At the r²SCAN+rVV10 level, monoclinic Cs$_2$MgPu$_2$S$_6$ (C2/m) shows a plutonium site moment of 4.01 μB.
According to r²SCAN+U, tetragonal KBaPuO$_4$ (I4mm) has an energy above hull (E$_{hull}$) of 0.0 meV/atom and a mass per unit volume of 6.40 g/cc.